transition-state theory on RPBE//r2SCAN+rVV10 predicts that the reaction O-Zr(NMe2)3* + O3 → O-Zr(NMe2)2(NMeCH2-OOOH)* (oxidant's insertion; following O-H* + Zr(NMe2)4 → O-Zr(NMe2)3* + HNMe2; the grafted Zr is bonded to two O of the surface) on monoclinic ZrO2(-111) ALD starting surface with 4.5 bridging hydroxyls (OH) per nm² (A = 1.33 nm² per surface cell) (remark: not checked against measurements; a higher saddle may lie on the way; a lower path may exist; one determinant describes ozone poorly) has a log10 of the reaction rate per free site in s⁻¹ from the gas at 1 Torr and 300 °C of 3.6 and a log10 of the reaction rate per free site in s⁻¹ from the gas at 1 Torr and 400 °C of 3.4. r2SCAN with HSE06 band edges + a polaron self-interaction correction gives the F_O defect in orthorhombic ordered Hf0.5Zr0.5O2 (space group Cmmm) (4g site, 1 × Hf + 2 × Zr at avg. 2.10 Å) (remark: this method missed its lab check on levels) a ZPL energy for hole capture by the 0 charge state of 4.67 eV, a structural relaxation energy after a defect of charge 0 captures a hole of 0.91 eV, a mean phonon energy ħω for hole capture at q = 0 of 78 meV, a lower-bound Huang-Rhys factor for capture of a hole by the defect with charge 0 of 11.6, a classical energy barrier for hole capture by multiphonon emission at charge 0 of 3.90 eV and a FWHM at room temperature of the luminescence from hole capture by a centre of charge 0 of 0.66 eV. r2SCAN+rVV10//rev-vdW-DF2 predicts that the reaction Zn(Me-amd)(C2H5)* → Zn(C2H5)* + Me-amd* on Cu(111) (Me-amd: N,N'-dimethylacetamidinate) (remark: the same calculation in rev-vdW-DF2 missed its lab check; no saddle, as the path falls straight to the products; a reactant or product has no intact minimum) has a top of the proposed energy profile, with the gas-phase reactant as the zero of energy of -2.35 eV. ωB97M(2) with measured sublimation enthalpies and rev-vdW-DF2's formation energy of the solid gives the reaction 1/2 [RhCl(CO)2]2(g) + 2 SiH2I2(g) → RhSi(s) + SiI4(g) + 2 CO(g) + 3/2 H2(g) + HCl(g) (remark: the same calculation in ωB97M-V missed its lab check) a ΔH_298K for the reaction of -0.68 eV. RPBE gives Rh(111) with adsorbed SiH3Cl and no other surface species or termination layer (coverage 1.01 per nm², reacted: split into SiCl (on Rh) and 3 × H (on Rh), 3 Si-H bonds opened) (remark: the same calculation in r2SCAN+rVV10 missed its lab check) a reactive chemisorption energy, gas-phase reference (negative = exothermic) of -2.91 eV. ωB97M-V/C-PCM//B3LYP-D4 gives Si–O bond cleavage in the silicon oxynitride cluster model Si(NH2)2(OH)-OSiH3 by F⁻ in aqueous solution (with 3 extra explicit water molecules and 1 M etchant, via an associative route) (remark: this method missed its lab check) a ΔG of the reactant complex vs. separated reactants (25 °C) of 24.5 kJ mol⁻¹, a free energy of the Si–F bond-forming transition state TS1 relative to the isolated reactants at 25 °C of 55.8 kJ mol⁻¹, a ΔG(separated reactants → intermediate adduct) at 25 °C of 25.7 kJ mol⁻¹, a free energy of the second transition state (Si–O bond breaking) relative to the isolated reactants at 25 °C of 65.3 kJ mol⁻¹ and a ΔG(separated reactants → product complex) at 25 °C of 17.8 kJ mol⁻¹. r2SCAN predicts that an O atom (bonded to 4 In; 3.60 Å from the defect) at an O vacancy (charge 0; the missing O was bonded to 3 In and 1 Ga; nearest metals In at 1.7 Å, In at 2.0 Å, Ga at 2.2 Å, In at 2.7 Å and Ga at 3.3 Å) in a-In-Ga-O (cation ratio In:Ga = 2:1) (remark: not checked against measurements; a learned potential made the glass; includes a lasting rearrangement of the glass; with the core hole its sign may differ) has an O 1s XPS binding energy shift (initial-state approximation) referenced to the mean of all O sites in the defect-free film of 0.36 eV and an O 1s BE shift (initial state only, same atom, defective minus pristine) of 0.31 eV. PBEsol gives cubic Ta (space group Im-3m) (fully relaxed (110)[001] shear deformation) a true stress in shear at 1.4% strain of 1.09 GPa, a true stress in shear at 3.5% strain of 2.60 GPa, a true stress in shear at 7% strain of 4.61 GPa, a true stress in shear at 10.5% strain of 6.39 GPa and a true stress in shear at 14% strain of 8.55 GPa. r2SCAN+rVV10 predicts that the reaction Cl* + SiH4 → H* + SiH3Cl on Si(100) (2×1) reconstructed surface with every dimer atom capped by one Cl (A = 1.18 nm² per cell) (remark: not checked against measurements; the gaseous product is hardly bound there) has a reaction energy from the separated reactants to the adsorbed products of 0.07 eV. transition-state theory on optB88-vdW//r2SCAN+rVV10 predicts that the reaction HfCp(OMe)3 → Hf(C5H5)(OMe)2* + OMe* (HfCp(OMe)3 = (cyclopentadienyl)trimethoxohafnium) on bare W(110) (1.13 nm² cell, gas at 10 Pa) (remark: r2SCAN+rVV10 missed its lab check on sticking probabilities) has a log k (base 10, k in s⁻¹) for the surface reaction from the adsorbed state at 250 °C of 7.8. r2SCAN with HSE06 band edges gives the Co_Al defect in monoclinic ordered Sc0.125Al0.875N (space group Cm) (ordered alloy, Wyckoff position 2a, coordinated by 4 N at an average distance of 1.91 Å) (remark: the carriers may be the host's own; a charge may not be stable; this method missed its lab check) a maximum stable charge state, q_max of 2 e. rev-vdW-DF2 gives NH2 on C6H6/Mo(110) at a precoverage of 1.1 C6H6/nm² (in-plane cell area 1.75 nm²) (remark: this method missed its lab check on clean surfaces) a formation energy relative to NH3(g) and H2(g) of -1.18 eV.